| Crystal | Space group | Functional | Remark | Mixing energy relative to Mg₄Pd₃Cu and Mg₄Ni₃Cu in the R3̄m structure [meV atom⁻¹] |
|---|---|---|---|---|
| monoclinic Cu₂Mg₈NiPd₅ | #10 | EAM (force field) | doubtful: this method may have relaxed the cell to another structure than the given one | 2.387 |
| Mg4Ni2PdCu | C2/m | HSE06 hybrid DFT | doubtful: it includes the strain energy of another functional's geometry | 8.430 |